Calculated properties

Crystal & Case & Functional & Remark & Result \\
\hline
amorphous Si$_2$N$_2$O surface terminated with 1.7 NH$_2$, 3.4 OH and 3.4 NH groups per nm² & PCl3 adsorbed, 1.18 nm² of surface per supercell & transition-state theory on rev-vdW-DF2//r2SCAN+rVV10 & not checked against measurements; one patch of a glass that a learned potential made; the slab has a lower form & activation energy for molecular desorption from the Arrhenius equation at 250 °C 0.40 eV; log10 of the rate coefficient for molecular desorption in s⁻¹ at 150 °C 11.4; log10 of the rate coefficient for molecular desorption in s⁻¹ at 250 °C 12.3; log10 of the rate coefficient for molecular desorption in s⁻¹ at 350 °C 12.9 \\
OH-terminated amorphous HfO$_2$ (6.7 OH nm⁻²) & (cyclopentadienyl)tris(dimethylamido)hafnium adsorbed on a full inhibitor layer of (dimethylamino)trimethylsilane (bound by SiMe3(NMe2) + H* → SiC3H9* + C2H7N; 2.5 per nm²), 1.19 nm² of surface per supercell & transition-state theory on r2SCAN+rVV10 & not checked against measurements; one patch of a glass that a learned potential made; with estimated vibrations & activation energy for molecular desorption from the Arrhenius equation at 250 °C 0.75 eV; lg(A/s⁻¹) for desorption of the undissociated molecule, T = 250 °C 19.1; log10 of the rate coefficient for molecular desorption in s⁻¹ at 150 °C 10.2; log10 of the rate coefficient for molecular desorption in s⁻¹ at 250 °C 11.9; log10 of the rate coefficient for molecular desorption in s⁻¹ at 350 °C 13.1 \\
amorphous Al2O3 with 7.2 OH per nm² & HfCl4 adsorbed on a full inhibitor layer of (dimethylamino)trimethylsilane (bound by SiMe3(NMe2) + H* → SiC3H9* + C2H7N; 2.7 per nm²), less one molecule per cell,, 1.11 nm² cell & transition-state theory on HSE06-D3(BJ)//r2SCAN+rVV10 & not checked against measurements; one patch of a glass that a learned potential made; the slab has a lower form; with estimated vibrations & activation energy for molecular desorption from the Arrhenius equation at 250 °C 2.00 eV; log10 of the rate coefficient for molecular desorption in s⁻¹ at 150 °C -5.4; log10 of the rate coefficient for molecular desorption in s⁻¹ at 250 °C -0.9; log10 of the rate coefficient for molecular desorption in s⁻¹ at 350 °C 2.2 \\
amorphous SiO2 with 4.1 OH per nm² & PH3 adsorbed, 1.45 nm² cell & transition-state theory on r2SCAN+rVV10 & not checked against measurements; one patch of a glass that a learned potential made; the slab has a lower form & activation energy for molecular desorption from the Arrhenius equation at 250 °C 0.36 eV; lg(A/s⁻¹) for desorption of the undissociated molecule, T = 250 °C 14.7; log10 of the rate coefficient for molecular desorption in s⁻¹ at 150 °C 10.4; log10 of the rate coefficient for molecular desorption in s⁻¹ at 250 °C 11.3; log10 of the rate coefficient for molecular desorption in s⁻¹ at 350 °C 11.8; log10 of the rate coefficient for molecular desorption in s⁻¹ at 450 °C 12.2 \\
bare Ru(0001) & tricarbonyl(1,3-cyclohexadiene)ruthenium adsorbed on a full inhibitor layer of ethanol (bound by EtOH → C2H5O* + ½ H2; 5.7 per nm²), less one molecule per cell,, 1.57 nm² cell & transition-state theory on r2SCAN+rVV10 & not checked against measurements; it binds more strongly between the inhibitors; with estimated vibrations & activation energy for molecular desorption from the Arrhenius equation at 250 °C 0.57 eV; lg(A/s⁻¹) for desorption of the undissociated molecule, T = 250 °C 18.1; log10 of the rate coefficient for molecular desorption in s⁻¹ at 150 °C 11.3; log10 of the rate coefficient for molecular desorption in s⁻¹ at 250 °C 12.6 \\
pristine Cu(111) & methoxo(methyl)bis(methylcyclopentadienyl)hafnium adsorbed on a full inhibitor layer of pyridine (bound by pyridine → C5H4N* + ½ H2; 4.7 per nm²), 1.48 nm² of surface per supercell & transition-state theory on r2SCAN+rVV10 & not checked against measurements; with estimated vibrations & activation energy for molecular desorption from the Arrhenius equation at 250 °C 0.60 eV; lg(A/s⁻¹) for desorption of the undissociated molecule, T = 250 °C 18.8; log10 of the rate coefficient for molecular desorption in s⁻¹ at 150 °C 11.6; log10 of the rate coefficient for molecular desorption in s⁻¹ at 250 °C 13.0 \\
bare W(110) & HfCl4 adsorbed on a full inhibitor layer of diethyl sulfide (bound by Et2S → C2H5S* + C2H5*; 2.7 per nm²), 1.48 nm² cell & transition-state theory on optB88-vdW//r2SCAN+rVV10 & not checked against measurements; with estimated vibrations & activation energy for molecular desorption from the Arrhenius equation at 250 °C 0.52 eV; log10 of the rate coefficient for molecular desorption in s⁻¹ at 150 °C 10.3; log10 of the rate coefficient for molecular desorption in s⁻¹ at 250 °C 11.5; log10 of the rate coefficient for molecular desorption in s⁻¹ at 350 °C 12.3 \\
amorphous Si3N4 with 4.3 NH2 and 4.3 NH per nm² & TiCl4 adsorbed on a full inhibitor layer of acetic acid (bound by AcOH + NH2* → C2H3O2* + NH3; 4.3 per nm²), less one molecule per cell,, 1.16 nm² cell & transition-state theory on HSE06-D3(BJ)//r2SCAN+rVV10 & not checked against measurements; one patch of a glass that a learned potential made; the slab has a lower form; with estimated vibrations & activation energy for molecular desorption from the Arrhenius equation at 250 °C 1.56 eV; log10 of the rate coefficient for molecular desorption in s⁻¹ at 150 °C -1.2; log10 of the rate coefficient for molecular desorption in s⁻¹ at 250 °C 2.4; log10 of the rate coefficient for molecular desorption in s⁻¹ at 350 °C 4.8 \\
pristine Mo(110) & Mo(CO)6 adsorbed on a full inhibitor layer of methanesulfonic acid (bound by MeSO3H → CH3SO3* + ½ H2; 5.9 per nm²), 1.54 nm² of surface per supercell & transition-state theory on optB88-vdW//r2SCAN+rVV10 & not checked against measurements; with estimated vibrations & activation energy for molecular desorption from the Arrhenius equation at 250 °C 0.47 eV; log10 of the rate coefficient for molecular desorption in s⁻¹ at 150 °C 10.8; log10 of the rate coefficient for molecular desorption in s⁻¹ at 250 °C 11.9; log10 of the rate coefficient for molecular desorption in s⁻¹ at 350 °C 12.6 \\
hydroxylated m-ZrO$_2$(-111) with 4.5 bridging OH/nm² & HfCl4 adsorbed on a full inhibitor layer of aniline (bound by aniline + OH* → C6H6N* + H2O; 2.3 per nm²), less one molecule per cell,, 1.33 nm² of surface per supercell & transition-state theory on optB88-vdW//r2SCAN+rVV10 & not checked against measurements; with estimated vibrations & activation energy for molecular desorption from the Arrhenius equation at 250 °C 2.58 eV; log10 of the rate coefficient for molecular desorption in s⁻¹ at 150 °C -13.5; log10 of the rate coefficient for molecular desorption in s⁻¹ at 250 °C -7.6; log10 of the rate coefficient for molecular desorption in s⁻¹ at 350 °C -3.6 \\
bare TiN(100) & RuO4 adsorbed on a full inhibitor layer of pyrrole (bound by pyrrole → C4H4N* + ½ H2; 3.9 per nm²), 1.78 nm² cell & transition-state theory on rev-vdW-DF2//r2SCAN+rVV10 & not checked against measurements; the inhibitors move aside, over an unknown barrier; with estimated vibrations & activation energy for molecular desorption from the Arrhenius equation at 250 °C 4.38 eV; log10 of the rate coefficient for molecular desorption in s⁻¹ at 150 °C -34.4; log10 of the rate coefficient for molecular desorption in s⁻¹ at 250 °C -24.4; log10 of the rate coefficient for molecular desorption in s⁻¹ at 350 °C -17.6 \\
bare C54-TiSi2(001) & tetrakis(dimethylamido)hafnium adsorbed on a full inhibitor layer of acetic acid (bound by AcOH → C2H3O2* + H*; 3.2 per nm²), 1.57 nm² cell & transition-state theory on r2SCAN+rVV10 & not checked against measurements; the slab has a lower form; with estimated vibrations & activation energy for molecular desorption from the Arrhenius equation at 250 °C 0.80 eV; lg(A/s⁻¹) for desorption of the undissociated molecule, T = 250 °C 19.1; log10 of the rate coefficient for molecular desorption in s⁻¹ at 150 °C 9.5; log10 of the rate coefficient for molecular desorption in s⁻¹ at 250 °C 11.4; log10 of the rate coefficient for molecular desorption in s⁻¹ at 350 °C 12.6 \\
OH-terminated amorphous TiO$_2$ (4.1 OH nm⁻²) & tricarbonyl(trimethylenemethane)ruthenium adsorbed on a full inhibitor layer of acetic acid (bound by AcOH + OH* → C2H3O2* + H2O; 4.1 per nm²), less one molecule per cell,, 1.46 nm² of surface per supercell & transition-state theory on optB88-vdW//r2SCAN+rVV10 & not checked against measurements; one patch of a glass that a learned potential made; with estimated vibrations & activation energy for molecular desorption from the Arrhenius equation at 250 °C 0.86 eV; log10 of the rate coefficient for molecular desorption in s⁻¹ at 150 °C 7.3; log10 of the rate coefficient for molecular desorption in s⁻¹ at 250 °C 9.2; log10 of the rate coefficient for molecular desorption in s⁻¹ at 350 °C 10.6 \\
clean (100) surface of Si$_{0.5}$Ge$_{0.5}$ with p(2×2) ordering of buckled dimers & SiHCl3 adsorbed, 1.22 nm² of surface per supercell & transition-state theory on HSE06-D3(BJ)//r2SCAN+rVV10 & not checked against measurements; one random arrangement of the alloy & activation energy for molecular desorption from the Arrhenius equation at 250 °C 0.56 eV; log10 of the rate coefficient for molecular desorption in s⁻¹ at 150 °C 9.2; log10 of the rate coefficient for molecular desorption in s⁻¹ at 250 °C 10.5; log10 of the rate coefficient for molecular desorption in s⁻¹ at 350 °C 11.4; log10 of the rate coefficient for molecular desorption in s⁻¹ at 450 °C 12.0 \\
4H-SiC(0001) slab with every top-layer silicon atom terminated by one hydrogen atom & aniline adsorbed, 0.98 nm² of surface per supercell & transition-state theory on r2SCAN+rVV10 & not checked against measurements; on the hexagonally stacked one of this polytype's two terraces & activation energy for molecular desorption from the Arrhenius equation at 250 °C 0.35 eV; lg(A/s⁻¹) for desorption of the undissociated molecule, T = 250 °C 16.4; log10 of the rate coefficient for molecular desorption in s⁻¹ at 150 °C 12.2; log10 of the rate coefficient for molecular desorption in s⁻¹ at 250 °C 13.0 \\